First-principles data

perovskite-type BaTiO3, (111) film at 0% biaxial strain, space group Cm, pseudocubic axes a ≤ b ≤ c / DFT-PBEsol (remark: not checked against measurements; functionals give different space groups) / polar displacement parallel to a averaged over titanium sites: 0.091 angstrom / polar displacement parallel to b averaged over titanium sites: 0.106 angstrom / mean polar off-centring of titanium along the c axis: 0.106 angstrom
reactant complex of the gas-phase oxidative addition Ir(Me-amd)(CO)2 + HCl → IrH(Me-amd)Cl(CO)2, singlet; Me-amd: N,N'-dimethylacetamidinate / ωB97X-D3(BJ) / scissile Cl–H bond distance: 1.33 angstrom / bond order (Mayer) of the Cl–H bond broken on going from reactants to products: 0.79 / Ir–Cl distance (bond formed in the reaction): 3.45 angstrom / bond order (Mayer) of the Ir–Cl bond formed on going from reactants to products: 0.09 / Ir–H distance (bond formed in the reaction): 2.15 angstrom / bond order (Mayer) of the Ir–H bond formed on going from reactants to products: 0.21
P42/nmc-phase Hf0.25Zr0.75O2 whose cation sites are 3.12% Sr and whose O sites are 1.56% vacant, the vacancies compensating the dopant, stress-free, Zr24Hf7SrO63 SQS supercell, one configuration / DFT (LDA) (remark: not checked against measurements) / average high-frequency dielectric constant ε_∞: 5.44
SO2 on the Si(100)-(2×1):Cl surface, one Cl on every dimer atom, not dissociated, surface concentration 0.85E14 cm-2 / ωB97M-V//r2SCAN+rVV10 (remark: not checked against measurements; at best metastable, as a reacted form is lower in r2SCAN+rVV10) / adsorption energy, defined as E(adsorbate/surface) − E(surface) − E(free adsorbate): -0.19 eV
rutile-type TiO2 with 1 Ca on the Ti sublattice and 2 F on the O sublattice per 8-formula-unit cell, lowest-energy configuration found, relaxed to zero stress, space group P1, parent rutile axes with a ≤ b / DFT (LDA) (remark: not checked against measurements; the cell is polar, so this may be a frozen ferroelectric's response; undoped rutile TiO2 comes out much too soft; includes local shifts around the defects) / ionic contribution to the polarization based on formal charges: 15.7 μC/cm²
hexagonal MoP (molybdenum phosphide) in P-6m2, Co diffusion via vacancies, P-site species + V_P pair, chemical-potential range cut off by elemental precipitation or spontaneous vacancies, stability against other compounds not imposed / RPBE on r2SCAN geometries (remark: the same calculation in r2SCAN missed its lab check; an upper bound; diffusion in real samples may be far faster) / activation energy of diffusion with equilibrium vacancies, Mo-rich: 3.25 eV / activation energy of diffusion with equilibrium vacancies, P-rich: 4.50 eV
gas-phase dissociative ionization e⁻ + n-C4H10 → C2H5⁺ + C2H5 + 2 e⁻, parent molecule: butane / r2SCAN-D4//ωB97X-D3(BJ) / thermochemical threshold at 0 K: 11.57 eV
the gas-phase dissociative electron attachment e⁻ + GeH2(iBu) → GeH(iBu)⁻ + H / CCSD(T)//ωB97X-D3(BJ) (remark: not checked against measurements) / thermochemical threshold at 0 K: 1.52 eV
a-WO3 vs. a-HfO2 substrate pair (the former modeling W native oxide with 4.1 OH/nm², the latter with 6.7 OH/nm²), initial uptake of MoO2Cl2 after the inhibitor (dimethylamino)trimethylsilane (100 Pa; a layer with a one-molecule gap in each cell wherever it stays), gas-phase precursor at a pressure of 10 Pa / transition-state theory on HSE06-D3(BJ)//r2SCAN+rVV10 (no better than guessing on published processes) (remark: r2SCAN+rVV10 missed its lab check on sticking probabilities; first steps on ideal surfaces, not a film's selectivity; one patch of a glass that a learned potential made; this approach missed its lab check on selectivity; uptake on oxidised W may be too low) / decades of uptake selectivity, oxidised W over HfO2, at 250 °C: -11.8
Ir_5 cluster adsorbed on Ag(111), unreacted with the surface / RPBE (remark: the same calculation in r2SCAN+rVV10 missed its lab check; rests on an intact structure that is metastable against reacting with the surface) / energy of the heaped or upright form less the flat-lying form: 0.28 eV
bare Cu(111), reaction SiH3(NiPr2) → SiH2(NiPr2)* + H* (SiH3(NiPr2) = (diisopropylamino)silane), 0.88 nm² cell, gas at 10 Pa / transition-state theory on rev-vdW-DF2//r2SCAN+rVV10 (remark: this method missed its lab check on sticking probabilities; no saddle was found) / log10 of the reaction probability at 250 °C: 0.0
amorphous indium gallium zinc oxide with an atomic ratio of In:Ga:Zn = 4:2:3, O atom (bonded to 1 In, 1 Ga and 2 Zn; 3.87 Å from the defect) at interstitial H (charge +1; as a hydroxyl; nearest metals Zn at 2.5 Å, Zn at 2.5 Å, In at 2.5 Å, Ga at 2.8 Å and Ga at 2.8 Å) / DFT (r2SCAN) (remark: such values missed their lab check; a learned potential made the glass) / ¹⁷O C_Q: 1.49 MHz / electric field gradient asymmetry parameter: 0.28